## α-cristobalite SiO2(101) with 4.9 single silanols per nm², band of the antisymmetric C-H stretch of CH3 bonded to Si (6 modes per cell) at the reacting site before the step O-SiMe3* + [AlMe2(OiPr)]2 → O-Al2Me3(OiPr)2* + SiMe4 (earlier: SiMe3(NMe2) binds at O-H and loses NMe2 as HNMe2), 1.6 nm² cell
r2SCAN+rVV10 results
remark: such values missed their lab check in r2SCAN+rVV10
harmonic vibrational frequency of the band's lowest mode: 3089 cm⁻¹
highest harmonic frequency in the band: 3098 cm⁻¹
harmonic IR band position for out-of-plane polarization: 3097 cm⁻¹
harmonic frequency ω as probed by a surface-parallel IR field: 3091 cm⁻¹

## β-Si3N4(0001) with 6.0 NH2 and 6.0 NH per nm², band of the skeletal bend at C bonded to three C and Hf (mixed with the skeletal bend at CH bonded to two C and Hf; the higher in wavenumber of 2 such; 3 modes per cell) at the reacting site after the step N-H* + Hf(MeCp)2Me(OMe) → N-Hf(MeCp)2(OMe)* + CH4, 1.5 nm² cell
r2SCAN+rVV10 results
remark: such values missed their lab check in r2SCAN+rVV10; the product may have lower forms
harmonic vibrational frequency of the band's lowest mode: 631 cm⁻¹
highest harmonic frequency in the band: 645 cm⁻¹

## otherwise H-covered Si(001)-2×1, band of the rock of CH3 bonded to Si (2 modes per cell) at the reacting site after the step SiH3CH3(g) → SiH3* + CH3* (at the two atoms of one dimer (bare Si and bare Si)), 2.4 nm² cell
r2SCAN+rVV10 results
remark: the product may have lower forms
harmonic vibrational frequency of the band's lowest mode: 780 cm⁻¹
highest harmonic frequency in the band: 784 cm⁻¹